The (11$\bar{2}$0) facet of SrCa$_{2}$N$_{2}$ (P$\bar{3}$m1) (d$_{slab}$ = 7.9 Å) was studied in DFT-r2SCAN, where its ionization energy equals 2.74 eV.

Within DFT-r2SCAN, a neutral vacant aluminum site in a sheet of AlSCl (simulation box of 36 atoms) (remark: doubtful) is found to have an ionization energy of 8.25 eV.

The (100) facet of K$_{3}$OBr (P4/mbm) (d$_{slab}$ = 18.2 Å) was studied in DFT-r2SCAN, where its ionization energy equals 1.52 eV.

Within DFT (LDA), the (001) facet of CuNiSbS$_{3}$ (P2$_{1}$2$_{1}$2$_{1}$) (d$_{slab}$ = 12.1 Å) is found to have an ionization energy of 5.07 eV.